Crystal & System & Functional & Remark & Result \\
\hline
amorphous In-Ga-Zn oxide (In:Ga:Zn = 3:2:1) & In atom (bonded to 5 O; to 6 O without the defect; 2.50 Å from the defect) at an O vacancy (charge +2; the missing O was bonded to 4 In; nearest metals In at 2.2 Å, In at 2.4 Å, In at 2.5 Å, In at 2.5 Å and In at 3.0 Å) & LAK on r2SCAN geometries & such values missed their lab check, which had only other elements; a learned potential made the glass & ¹¹⁵In NQCC (C_Q) -290 MHz \\
a-In-Ga-O (cation ratio In:Ga = 2:1) & In atom (bonded to 5 O at 2.06 to 2.18 Å), quenched, defect-free, sample ID 6 & r2SCAN meta-GGA & such values missed their lab check, which had only other elements; a learned potential made the glass & ¹¹⁵In NQCC (C_Q) -175 MHz; electric-field-gradient (EFG) asymmetry η 0.82 \\
amorphous In-Ga oxide (In:Ga = 1:5) & In atom (bonded to 5 O at 2.08 to 2.16 Å), defect-free, quenched sample 6 & r2SCAN meta-GGA & such values missed their lab check, which had only other elements; a learned potential made the glass & ¹¹⁵In NQCC (C_Q) 293 MHz; electric-field-gradient (EFG) asymmetry η 0.41 \\
amorphous phase of In-Ga-Zn-O with 3:1:1 cation stoichiometry & In atom (bonded to 5 O; to 6 O without the defect; 2.56 Å from the defect) at an O vacancy with one H 2.7 Å away (charge -1; as H on metal; the missing O was bonded to 4 In; the metals nearest to the vacant site are In at 1.9 Å, In at 2.3 Å, In at 2.6 Å, In at 2.7 Å and In at 2.8 Å) & HSE06 on r2SCAN geometries & such values missed their lab check, which had only other elements; a learned potential made the glass; it may ionize in a larger cell; metals trap two of the electrons, and in HSE06 such forms are almost never as stable as charge +1 & ¹¹⁵In NQCC (C_Q) -289 MHz \\